{"formula": "Pd2Pt2La4As3P", "sg": "#5", "case": "(001) biaxial strain, ε = -2%", "xc": "DFT-PBEsol", "remark": "doubtful", "strain energy per atom [meV per atom]": 15.67}
{"formula": "Al5Ni4Ti", "sg": "#123", "case": "(001) biaxial strain, ε = +2%", "xc": "DFT-r2SCAN", "V/N [Å³ per atom]": 12.8}
{"formula": "V2NbSi", "sg": "#40", "xc": "DFT-PBEsol", "elastic-constant Debye temperature T_D [K]": 440.5}
{"formula": "SnSeS", "sg": "P2/m", "xc": "DFT-r2SCAN", "theoretical density [g/cc]": 4.957, "mean distance to the closest neighbouring atom [Å]": 2.460, "unit-cell parameter a [Å]": 4.930, "cell length b [Å]": 4.103, "cell length c [Å]": 7.619, "lattice parameter β (conventional cell) [degrees]": 92.81}
{"formula": "RuW2", "sg": "#164", "xc": "MACE-MPA-0 (machine-learned potential)", "elastic stiffness c44 [GPa]": 55.91, "ν_VRH": 0.393, "longitudinal wave velocity of the polycrystalline aggregate [km s⁻¹]": 4.760, "polycrystalline transverse sound velocity [km s⁻¹]": 1.998, "elastic-constant Debye temperature T_D [K]": 271.0}
{"formula": "SnIn4Cu3", "sg": "#99", "xc": "DFT-r2SCAN", "remark": "doubtful", "D(E) averaged from about 0.2 eV below to about 0.2 eV above E_F [states/eV per atom]": 0.323}
{"formula": "AuAs3O8", "sg": "#12", "xc": "DFT-PBEsol", "formation enthalpy [eV/atom]": -0.94}
{"formula": "Nb3TiS4Se4", "sg": "#156", "xc": "HSE06+D3(BJ)", "D(E) averaged from about 0.4 eV below to about 0.4 eV above E_F [states/eV per atom]": 0.191, "spin polarization around the Fermi energy [%]": -51.11, "maximum local spin moment [μ_B]": 0.566}